Simulation summary

PBE0-D3(BJ)//ωB97X-D3(BJ) predicts that electron-impact cracking of CH$_{3}$CF$_{2}$ gas to CH$_{3}$CF⁺ + F + 2e⁻ (parent molecule: 1,1-difluoroethyl radical) (remark: not checked against measurements) has a thermodynamic threshold energy at 0 K of 13.56 eV.